compound, symmetry, functional, result, experiment
MoHfZnO6, "P-1, #2", DFT (r2SCAN), density 7.03 g/cm³; energy above competing phases 23 meV/atom; cohesive energy 5.96 eV/atom, -
LiAl2NbO6, R3, DFT (r2SCAN), density 4.37 g/cm³; energy above competing phases 72 meV/atom; cohesive energy 6.21 eV/atom, -
Nb5N2, "C2221, #20", DFT (r2SCAN), density 8.16 g/cm³; energy above competing phases 42 meV/atom; cohesive energy 6.82 eV/atom; states at Fermi level 0.57 per eV per atom, -
Fe2NbC2, "P-1, #2", r2SCAN+rVV10, density 7.20 g/cm³; energy above competing phases 416 meV/atom; cohesive energy 6.26 eV/atom; states at Fermi level 0.55 per eV per atom, -
NaLiHgO2, P4/nmm, DFT (r2SCAN), density 5.96 g/cm³; energy above competing phases 2 meV/atom; cohesive energy 3.10 eV/atom, -
InMgN, "R-3m, #166", DFT (r2SCAN), density 5.05 g/cm³; energy above competing phases 136 meV/atom; cohesive energy 3.36 eV/atom; states at Fermi level 0.17 per eV per atom, -
Ge2MoO6, "Pbcn, #60", DFT (r2SCAN), density 6.38 g/cm³; energy above competing phases 56 meV/atom; cohesive energy 5.24 eV/atom, -
Co2BiYSe5, "Cmcm, #63", r2SCAN+rVV10, density 6.62 g/cm³; energy above competing phases 152 meV/atom; cohesive energy 4.09 eV/atom, -
AgCs, "Pm-3m, #221", DFT (r2SCAN), density 4.58 g/cm³; energy above competing phases 106 meV/atom; cohesive energy 1.67 eV/atom; states at Fermi level 0.03 per eV per atom, -
Bi4O5S, "P2/c, #13", r2SCAN+rVV10, density 9.12 g/cm³; energy above competing phases 31 meV/atom; cohesive energy 3.95 eV/atom, -
HfZrSnO6, P-31c, r2SCAN+rVV10, density 7.28 g/cm³; energy above competing phases 150 meV/atom; cohesive energy 6.75 eV/atom, -
Nb2Rh2B3, Cm, DFT (r2SCAN), density 8.87 g/cm³; energy above competing phases 27 meV/atom; cohesive energy 6.71 eV/atom; states at Fermi level 0.30 per eV per atom, -
Mo2Ti6Ge, "R-3, #148", DFT (r2SCAN), density 6.25 g/cm³; energy above competing phases 122 meV/atom; cohesive energy 4.96 eV/atom; states at Fermi level 1.11 per eV per atom, -
V3NaO5, "Cmcm, #63", DFT (r2SCAN), density 4.65 g/cm³; energy above competing phases 24 meV/atom; cohesive energy 5.77 eV/atom, -
orthorhombic perovskite VCaO3, -, DFT (r2SCAN), density 4.33 g/cm³; energy above competing phases -15 meV/atom; cohesive energy 6.08 eV/atom; states at Fermi level 0.31 per eV per atom, "density = 4.291 g/cm³ (perovskite type, X-ray cell volume)"
GeSiS, "P2221, #17", r2SCAN+rVV10, density 3.19 g/cm³; energy above competing phases 98 meV/atom; cohesive energy 4.26 eV/atom, -
K2CuFe2S4H, "Aem2, #39", DFT (r2SCAN), density 3.23 g/cm³; energy above competing phases 113 meV/atom; cohesive energy 3.63 eV/atom, -
MnGaSi, P4mm, DFT (r2SCAN), density 6.04 g/cm³; energy above competing phases 76 meV/atom; cohesive energy 3.73 eV/atom; states at Fermi level 0.33 per eV per atom, -
Fe2CrTi3N, "Fd-3m, #227", DFT (r2SCAN), density 6.23 g/cm³; energy above competing phases 81 meV/atom; cohesive energy 5.16 eV/atom; states at Fermi level 0.43 per eV per atom, -
ScMgCu4, F-43m, DFT (r2SCAN), density 6.26 g/cm³; energy above competing phases -27 meV/atom; cohesive energy 3.78 eV/atom; states at Fermi level 0.45 per eV per atom, -
IrCa3O5, "Amm2, #38", DFT (r2SCAN), density 5.65 g/cm³; energy above competing phases 74 meV/atom; cohesive energy 5.48 eV/atom; states at Fermi level 0.14 per eV per atom, -
pyrite-type CoTe2, -, DFT (r2SCAN), density 8.05 g/cm³; energy above competing phases 22 meV/atom; cohesive energy 3.23 eV/atom; states at Fermi level 0.27 per eV per atom, "CoTe2 (marcasite, Pnnm): density = 8 g/cm³ (from X-ray cell), cohesive energy = 3.1 eV per atom (atomization enthalpy at 298 K, emf cell)"
AlNi2Ba, "Pnma, #62", DFT (r2SCAN), density 5.87 g/cm³; energy above competing phases 261 meV/atom; cohesive energy 3.86 eV/atom; states at Fermi level 0.74 per eV per atom, -
Ta4B3, "Cmcm, #63", DFT (r2SCAN), density 14.61 g/cm³; energy above competing phases 8 meV/atom; cohesive energy 7.97 eV/atom; states at Fermi level 0.24 per eV per atom, -
Sb2SiS6, "Pnn2, #34", r2SCAN+rVV10, density 3.14 g/cm³; energy above competing phases 41 meV/atom; cohesive energy 3.59 eV/atom, -
Au5Ru3, "Pmmn, #59", DFT (r2SCAN), density 16.68 g/cm³; energy above competing phases 33 meV/atom; cohesive energy 4.47 eV/atom; states at Fermi level 0.51 per eV per atom, -
Ti2O3, Pbcn, r2SCAN+U, density 4.57 g/cm³; energy above competing phases 18 meV/atom, "Ti2O3 (α-Al2O3 type, R-3c): density = 4.58 g/cm³ (296 K, X-ray density)"
ordered Hf0.5Zr1.5C, "R-3m, #166", DFT (r2SCAN), density 7.66 g/cm³; energy above competing phases 6 meV/atom; cohesive energy 7.19 eV/atom; states at Fermi level 0.30 per eV per atom, -
Co12Mn2P7, "R-3, #148", DFT (r2SCAN), density 7.14 g/cm³; energy above competing phases 70 meV/atom; cohesive energy 4.58 eV/atom; states at Fermi level 0.40 per eV per atom, -
Ir3Ca, "R-3m, #166", DFT (r2SCAN), density 14.59 g/cm³; energy above competing phases 92 meV/atom; cohesive energy 6.18 eV/atom; states at Fermi level 1.04 per eV per atom, -
Nb2HgZn2Al2Si2, Cmcm, DFT (r2SCAN), density 7.06 g/cm³; energy above competing phases 73 meV/atom; cohesive energy 3.93 eV/atom; states at Fermi level 0.24 per eV per atom, -
FeCoAl2, P4/mmm, DFT (r2SCAN), density 5.88 g/cm³; energy above competing phases 15 meV/atom; cohesive energy 4.52 eV/atom; states at Fermi level 0.26 per eV per atom, -